DFT results

## hexagonal MoSnS<sub>4</sub> in P-6m2, no. 187, +2% biaxial strain in the (0001) plane, other dimensions held
PBE+D3(BJ) results
E<sub>strain</sub>: 10.73 meV per atom
average in-plane stress (tensile positive): 4.361 GPa

## cubic CsO4Cl in F-43m, +0.5% uniaxial strain along [110]
LDA results
E<sub>strain</sub>: 0.033 meV per atom
uniaxial tensile stress (negative in compression): 0.119 GPa

## orthorhombic ordered InTe<sub>0.5</sub>S<sub>0.5</sub> in Ima2, no. 46, +6.75% shear strain between [100] and [010]
optB88-vdW results
E<sub>strain</sub>: 4.583 meV per atom
shearing stress: 0.707 GPa

## tetragonal ordered Ga<sub>0.5</sub>Al<sub>0.5</sub>P in P-4m2, no. 115, -2.4% biaxial strain in the (100) plane
GFN1-xTB (tight binding) results
E<sub>strain</sub>: 11.16 meV per atom
average in-plane stress (tensile positive): -3.513 GPa

## A15 Cr<sub>3</sub>Ge, -2% biaxial strain in the (001) plane
PET-OMAD-S (machine-learned potential) results
E<sub>strain</sub>: 15.30 meV per atom
average in-plane stress (tensile positive): -10.92 GPa

## monoclinic In<sub>5</sub>Ag<sub>4</sub>Au<sub>3</sub> in Cm, no. 8, -1.5% biaxial strain in the (010) plane
SevenNet-0 (machine-learned potential) results
E<sub>strain</sub>: 2.167 meV per atom
average in-plane stress (tensile positive): -1.092 GPa

## orthorhombic GaNi<sub>2</sub>As in Pmc2<sub>1</sub>, no. 26, +3% shear strain between [010] and [001]
PET-OMat-S (machine-learned potential) results
E<sub>strain</sub>: 3.414 meV per atom
shearing stress: 2.656 GPa

## δ-MoN in P6<sub>3</sub>mc, no. 186, +2% biaxial strain in the (0001) plane
PBE results
E<sub>strain</sub>: 13.60 meV per atom
average in-plane stress (tensile positive): 10.49 GPa

## monoclinic ordered Cd<sub>0.75</sub>Zn<sub>0.25</sub>S<sub>0.75</sub>Se<sub>0.25</sub> in Pm, no. 6, +2.25% uniaxial strain along [010]
PET-MAD-S 1.6 (machine-learned potential) results
E<sub>strain</sub>: 2.026 meV per atom
uniaxial tensile stress (negative in compression): 1.169 GPa

## AlI<sub>3</sub>, free-standing 2D crystal, +2% biaxial strain in its plane
PET-MAD-S 1.6 (machine-learned potential) results
E<sub>strain</sub>: 4.735 meV per atom
mean normal membrane stress (tension positive): 0.684 N/m

## orthorhombic SnHf<sub>3</sub>O<sub>8</sub> in Pmm2, no. 25, -1% uniaxial strain along [100]
PET-OMAD-S (machine-learned potential) results
E<sub>strain</sub>: 0.715 meV per atom
uniaxial tensile stress (negative in compression): -2.097 GPa

## Mg3CdO4 in Pm-3m, +1% biaxial strain in the (001) plane
BLYP results
E<sub>strain</sub>: 1.489 meV per atom
average in-plane stress (tensile positive): 2.162 GPa

## scheelite-type BiAsO<sub>4</sub>, +2% biaxial strain in the (001) plane, other dimensions held
PET-MAD-S 1.6+D3(BJ) (machine-learned potential) results
E<sub>strain</sub>: 10.63 meV per atom
average in-plane stress (tensile positive): 6.527 GPa

## hcp Cu in P63/mmc, +2% biaxial strain in the (0001) plane, other dimensions held
PBEsol results
remark: doubtful
E<sub>strain</sub>: 9.991 meV per atom

## wurtzite InN in P6<sub>3</sub>mc, no. 186, +3% biaxial strain in the (0001) plane, other dimensions held
PBE results
E<sub>strain</sub>: 23.69 meV per atom
average in-plane stress (tensile positive): 7.589 GPa

## orthorhombic PtTiSiGe in Pmn2<sub>1</sub>, no. 31, +3% uniaxial strain along [100]
PET-OMat-S (machine-learned potential) results
E<sub>strain</sub>: 2.956 meV per atom
uniaxial tensile stress (negative in compression): 2.083 GPa